Computed values

Calculations on I4₁/a CaMoO₄ (112) covered by Ibam Ba₂ZnAs₂ (110) with r²SCAN+rVV10 yield a work of separation (WoS) of 0.579 J/m2, a shortest film–substrate distance of 2.69 Å and an interfacial dipole of -1.47 eV.
Calculations on Fm3̄m PbS (100) covered by Pbam PbZrO₃ (001) with r²SCAN+rVV10 yield a work of separation (WoS) of 1.28 J/m2, a shortest film–substrate distance of 2.59 Å and an interfacial dipole of -0.415 eV.
With r²SCAN+rVV10, we obtain for F-43m ScPdSb(100) on P4/nmm LaOCl(001) a work of separation (WoS) of 0.406 J/m2, a shortest film–substrate distance of 2.62 Å and an interfacial dipole of 0.584 eV.
Calculations on P-4m2 AlInP2(100) [zincblende (110)] on I-42d CuGaS2(101) with r²SCAN+rVV10 yield a work of separation (WoS) of 1.12 J/m2, a shortest film–substrate distance of 2.19 Å and an interfacial dipole of 0.0351 eV.
Calculations on Pnma YCuS₂ (101) covered by Pm3̄m TbMg (100) with r²SCAN+rVV10 (remark: this method failed a lab check: work of separation) yield a work of separation (WoS) of 2.22 J/m2.
Calculations on I23 Bi₁₂GeO₂₀ (100) covered by Cmmm Nb₅B₆ (010) with r²SCAN+rVV10 (remark: this method failed a lab check: work of separation) yield a work of separation (WoS) of 3.55 J/m2.
Calculations on P6₃/mmc InGaO₃ (0001) covered by Cmcm CsCuO (110) with r²SCAN+rVV10 yield a work of separation (WoS) of 0.970 J/m2, a shortest film–substrate distance of 1.92 Å and an interfacial dipole of -2.39 eV.
With r²SCAN+rVV10, we obtain for R3̄ Te₄O₉ (0001) covered by Fm3̄m Pt (111) (remark: this method failed a lab check: work of separation) a work of separation (WoS) of 0.986 J/m2.
Calculations on Fd3̄m C (100) covered by P1̄ Mg₂V₂O₇ (010) with r²SCAN+rVV10 yield a work of separation (WoS) of 1.07 J/m2, a shortest film–substrate distance of 1.42 Å and an interfacial dipole of -0.547 eV.
With r²SCAN+rVV10, we obtain for C2221 Y3TaO7(100) on I-42d CuGaS2(110) a work of separation (WoS) of 0.881 J/m2, a shortest film–substrate distance of 1.84 Å and an interfacial dipole of -2.05 eV.
Calculations on Pnma BiCuS₂ (001) covered by Fm3̄m Co₂FeAl (100) with r²SCAN+rVV10 (remark: this method failed a lab check: work of separation) yield a work of separation (WoS) of 2.30 J/m2.
With r²SCAN+rVV10, we obtain for Cccm SrGa₂Te₄ (010) covered by Fd3̄m Ag₂MoO₄ (111) a work of separation (WoS) of 1.26 J/m2, a shortest film–substrate distance of 2.33 Å and an interfacial dipole of 1.71 eV.
With r²SCAN+rVV10, we obtain for F4̄3m InP (111)B covered by P6₃mc CdS (0001)A a work of separation (WoS) of 1.97 J/m2, a shortest film–substrate distance of 2.54 Å and an interfacial dipole of -0.271 eV.
Calculations on Ibam Ba₂ZnBi₂ (110) covered by P4₂/mnm MgF₂ (110) with r²SCAN+rVV10 yield a work of separation (WoS) of 0.573 J/m2, a shortest film–substrate distance of 2.57 Å and an interfacial dipole of 1.06 eV.
With r²SCAN+rVV10, we obtain for Pnma MoO₃ (100) covered by I4/mcm Co₂B (110) (remark: this method failed a lab check: work of separation) a work of separation (WoS) of 1.96 J/m2.
With r²SCAN+rVV10, we obtain for F4̄3m ZnS (110) covered by Im3̄m Cs (110) (remark: this method failed a lab check: work of separation) a work of separation (WoS) of 0.709 J/m2.
Calculations on Pnma Ca₃SiO (100) covered by I4̄2d AgAlTe₂ (101) with r²SCAN+rVV10 yield a work of separation (WoS) of 1.24 J/m2, a shortest film–substrate distance of 2.47 Å and an interfacial dipole of 2.45 eV.
With r²SCAN+rVV10, we obtain for Pnnm In₄Se₃ (100) covered by Cmcm TiSi₂ (010), coincidence cell 2 (remark: this method failed a lab check: work of separation) a work of separation (WoS) of 1.63 J/m2.
Calculations on Fddd TiSi₂ (001) covered by P6₃/mmc Nb₂AlC (0001) with r²SCAN+rVV10 yield a work of separation (WoS) of 4.73 J/m2, a shortest film–substrate distance of 2.52 Å and a Φ(Nb₂AlC) − Φ(TiSi₂) of 1.08 eV.
With r²SCAN+rVV10, we obtain for F4̄3m ScNiBi (110) covered by Fm3̄m Cu (110) (remark: this method failed a lab check: work of separation) a work of separation (WoS) of 2.51 J/m2.
With r²SCAN+rVV10, we obtain for P6₃/mmc MoTe₂ (0001) covered by P4/nmm NaMgAs (001) a work of separation (WoS) of 0.337 J/m2, a shortest film–substrate distance of 3.28 Å and an interfacial dipole of -1.29 eV.
Calculations on Pnma TiSi (001) covered by I4/mmm NbPd₃ (101) with r²SCAN+rVV10 yield a work of separation (WoS) of 4.07 J/m2, a shortest film–substrate distance of 2.27 Å and a Φ(NbPd₃) − Φ(TiSi) of -0.215 eV.
Calculations on Immm Sr2PdO3(001) on I4/mcm SrS2(112) with r²SCAN+rVV10 yield a work of separation (WoS) of 0.600 J/m2, a shortest film–substrate distance of 2.54 Å and an interfacial dipole of -1.20 eV.
Calculations on P6₃/mmc Ti₃Al (101̄0) covered by Im3̄m Cr (100) with r²SCAN+rVV10 yield a work of separation (WoS) of 3.79 J/m2, a shortest film–substrate distance of 2.51 Å and a Φ(Cr) − Φ(Ti₃Al) of -0.386 eV.